First-principles data

HSE06+D3 predicts that the cadmium beryllium sulfide CdBeS2 (I-42d, tetragonal) has a magnetic moment per atom of 0.00 μB per atom.
r²SCAN predicts that SrPbS2 (R-3m) has a magnetic moment per atom of 0.00 μB per atom.
r2SCAN+rVV10 predicts that the potassium sodium aluminum arsenide K2NaAlAs2 (Ibam, orthorhombic) has a formation energy of -0.73 eV per atom.
optB86b-vdW predicts that Y2PtSe (R-3m) has a cell volume per atom of 24.2 Å^3/atom.
r²SCAN predicts that ordered Cd0.2Zn0.8Se (I-4m2, tetragonal) has a cell volume per atom of 23.9 Å^3/atom.
r²SCAN gives La5Bi2O12 (C2/m) a formation energy of -2.79 eV per atom.
r2SCAN+rVV10 predicts that ordered Hg0.8Cd0.2Te (P3m1, trigonal) has a magnetic moment per atom of 0.00 μB per atom.
r2SCAN+rVV10 gives the (010) surface of silver magnesium gallium telluride AgMgGaTe3 (Cm, monoclinic) a surface energy per unit area of 0.38 J m⁻².
the study of a defect (r2SCAN, against HSE06's band edges) gives interstitial H (H_i) in calcium tantalum oxide CaTa4O11 (P6322, hexagonal) a ΔEf of the defect at midgap under optimal growth conditions for its formation of 0.13 eV.
r²SCAN predicts that a neutral vacant Fe site (Va_Fe) in intermetallic Fe2Al3 (I4/mmm, tetragonal) has a ΔM_tot per vacancy of 2.3 μ_B.
r2SCAN+rVV10 gives MnGe2Se4 (R-3m, rhombohedral) an energy per unit area required to peel a layer from the bulk of 21.1 meV/Å^2 and an exfoliation energy excluding the vdW contribution of 5.2 meV/Å^2.
r²SCAN gives the gold tin oxide Au2SnO3 (P212121, orthorhombic) a crystal density of 9.77 g cm⁻³, a decomposition energy (negative if stable) of 420 meV per atom and an atomization energy per atom of 3.62 eV per atom.
r²SCAN gives the (100) surface of copper rhodium telluride CuRhTe4 (P2/m, monoclinic) a surface energy per unit area of 0.24 J m⁻².
B3LYP gives Pb7NiTi8O24 (Pm) a crystal density of 6.68 g cm⁻³ and a decomposition energy (negative if stable) of 35 meV per atom.
r²SCAN predicts that La5AgTe4 (C2/m) has a bulk elastic modulus of 55 GPa.
HSE06 gives HgSiN2 (Pna21, orthorhombic) a magnetic moment per atom of 0.00 μB per atom.
r2SCAN+U gives alpha-MoO3 (Pnma) a magnetic moment per atom of 0.00 μB per atom.
r2SCAN+rVV10 predicts that the tantalum sulfide TaS5 (P21/m, monoclinic) has a shear modulus of elasticity of 18 GPa and a Young modulus of 46 GPa.
r2SCAN+rVV10 predicts that Zn2AlO2N (Pca21) has a bulk elastic modulus of 170 GPa.
derived from HSE06, and from the study of doping limits (r2SCAN, against HSE06's band edges) gives ordered CdTe0.25Se0.75 (Pmm2, orthorhombic) an energy span from the hole-doping limit to the electron-doping limit of 2.30 eV.
r²SCAN gives intermetallic RbPdCd3 (Imma, orthorhombic) a magnetic moment per atom of 0.00 μB per atom.
r2SCAN+rVV10 predicts that the (310) surface of lanthanum scandium oxide La2Sc2O (P4/mmm, tetragonal) has a surface energy per unit area of 1.34 J m⁻².
HSE06 gives Ga2SiTe (I-42d, tetragonal) a calculated smallest direct band-gap energy Eg,dir of 1.54 eV.
r²SCAN gives Y2SiTe (I41/amd, tetragonal) a cell volume per atom of 27.5 Å^3/atom.
r²SCAN gives the zirconium titanium oxide Zr3TiO (Pm-3m, cubic) a bulk elastic modulus of 138 GPa.
r²SCAN predicts that Pd4SiSb (Pnma, orthorhombic) has a crystal density of 9.99 g cm⁻³, a decomposition energy (negative if stable) of 5 meV per atom, an atomization energy per atom of 4.50 eV per atom and a D(EF) of 0.33 per eV per atom.
RPBE predicts that η2-CuAl (C2/m, monoclinic) (remark: −1.21 eV and −1.55 eV on other faces) has an OH adsorption energy (RPBE) of -1.33 eV.
r²SCAN predicts that the (10-11) surface of MnBe2Si (R3m) has a surface energy per unit area of 1.52 J m⁻².
r2SCAN+rVV10 predicts that intermetallic Pd4AuIn (C2/m, monoclinic) has a formation energy of -0.36 eV per atom.
HSE06 gives potassium calcium bromide (KCaBr3) (Pnma, orthorhombic) a calculated energy band gap of 5.98 eV.
r²SCAN gives the hafnium oxide Hf5O2 (C2/c, monoclinic) a cell volume per atom of 16.3 Å^3/atom.
r²SCAN predicts that intermetallic Y2Cu3 (Cmcm, orthorhombic) has a bulk elastic modulus of 77 GPa.